r²SCAN run on Zr2Ni2Rh (P4/mbm) finished: bulk resistivity times mean free path along the axis where the product is largest = 13.1 ×10⁻¹⁶ Ω m²
r²SCAN run on ScHf2Co (Cmcm) finished: N(EF) = 0.98 per eV per atom
r²SCAN run on V2Mn3CoSi2 (R3m) finished: K/μ = 1.65, vl = 8.24 km/s, S-wave velocity VS = 4.77 km/s, mean sound speed = 5.30 km/s, θD = 710 K, minimum lattice thermal conductivity κ_min = 2.0 W m⁻¹ K⁻¹
r²SCAN run on Pd3Pt7Cu2 (P2/m) finished: atomic volume = 14.9 Å³ per atom